Computed values

amorphous SiO2 slab bearing 4.1 OH per square nanometer of surface, band of the O-H stretch of hydrogen-bonded OH bonded to Si (the 3rd highest in wavenumber of 3 such; one mode per cell) at the reacting site after the step O-H* + SiMe3(NC4H8) → O-SiMe2(NC4H8)* + CH4, in-plane cell area of 1.5 nm² by rev-vdW-DF2 (remark: one small patch, and a learned potential made the glass; the product may have lower forms) -> mean length of the bonds involved in the stretch 1.071 Å
amorphous Si3N4 surface carrying 4.3 × 10¹⁴ NH2/cm² and 4.3 × 10¹⁴ NH/cm², band of the antisymmetric N-H stretch of NH2 bonded to Si (the higher in wavenumber of 2 such; one mode per cell) at the reacting site after the step N-H* + SiMe3(NMe2) → N-SiMe3* + HNMe2, in-plane cell area of 1.2 nm² by GGA-PBEsol (remark: one small patch, and a learned potential made the glass; the product may have lower forms) -> mean length of the bonds involved in the stretch 1.024 Å